{"compound": "ordered Hf₀.₂₅Zr₀.₇₅N", "space_group": "Pm3̄m, cubic", "method": "WC", "remark": "doubtful: it includes the strain energy of another functional's geometry", "mixing energy relative to ZrN and HfN in the Fm3̄m structure [meV atom⁻¹]": -1.603}